Computed values

[VASP (PBEsol, Makov-Payne)] threefold-coordinated oxygen vacancy adjacent to Si and Zr in polar HfO2 at Δμ(O) = −1.5 eV: first-electron lattice relaxation energy E_rel = 1.21 eV, first-electron optical trap depth = 2.59 eV, correlation energy U of the defect center = -0.454 eV, binding energy Eb = 1.07 eV